Calculations on the elementary step NCCN* → 2CN* on the Ru(0001) surface with rev-vdW-DF2 (remark: not checked against measurements) yield a reaction energy (each species adsorbed separately) of -1.17 eV. With rev-vdW-DF2, we obtain for the bond scission of adsorbed CH3CH(CH)NC(CH3)NCH(CH2)CH3 that gives CH3CH(CH)NC(CH3)NCH(CH)CH3* and H* on cobalt (0001) (remark: not checked against measurements) a reaction energy (each species adsorbed separately) of -0.20 eV.